DFT (PBEsol) predicts that the (101) surface of Ti4VBi2 in I4/mcm (11.4 Å film) has a calculated E_g of 0.00 eV.

r2SCAN meta-GGA gives the cubic Ni₄PdS₈(001) surface in F4̄3m (film 4.7 angstroms in thickness) a calculated smallest valence-to-conduction band gap at the same k-point of 0.194 eV.

DFT-LDA predicts that triclinic In₄P₃Sb in P1 (remark: doubtful: the k-points may have missed a band edge, or a crossing of bands) has a calculated occupied-unoccupied gap of 0.151 eV.

r2SCAN meta-GGA predicts that Te substituting for Cu in chalcopyrite GaCuS₂ (on 1 of 8 sublattice sites) has a substitution energy of 3.46 eV.

SevenNet-0 (machine-learned potential) predicts that a neutral missing Cu atom in tetragonal SnCuNb₂ in P4/mmm (32-atom supercell, elemental reference states) has an energy of formation of 1.30 eV.

PET-OMat-S (machine-learned potential) predicts that the orthorhombic Ga₂Hf(100) surface in Cmmm (film 5.9 angstroms in thickness) has a surface energy σ of 1.43 J m⁻².

r2SCAN+rVV10 predicts that tetragonal Pd₂ScY in P4/mmm has a DOS within ~0.2 eV of E_F of 0.599 states/eV per atom and an average v_F of 6.225 10⁵ m/s.

HSE06 hybrid DFT predicts that a neutral Ir vacancy in Y2IrNiAl in Imm2 (30-atom cell, from the pure elements) (remark: doubtful: it includes the strain energy of another functional's geometry) has an energy of formation of 2.87 eV.